Calculated properties

At the r2SCAN meta-GGA level, a (110)-oriented surface of ordered PdIn$_{0.75}$Al$_{0.25}$ [P4/mmm, #123] (slab thickness = 11.1 Å) shows a work function of 4.59 eV.

At the r2SCAN meta-GGA level, a slab model of the (11$\bar{2}$0) surface of CaLa$_{2}$P (ca. 8 Å thick, in the ordered crystal's own setting, outermost Ca sites occupied by Ba) shows a work function of 2.58 eV.

According to DFT-LDA, a (110)-oriented surface of Fe$_{2}$NbTi$_{3}$ [P4/mmm, #123] (slab thickness = 6.2 Å) has a work function of 3.96 eV.

At the DFT (PBEsol) level, a (11$\bar{2}$0)-oriented surface of Mo$_{2}$NiRu$_{3}$ [P3m1, #156] (slab thickness = 8.1 Å) shows a work function of 4.32 eV.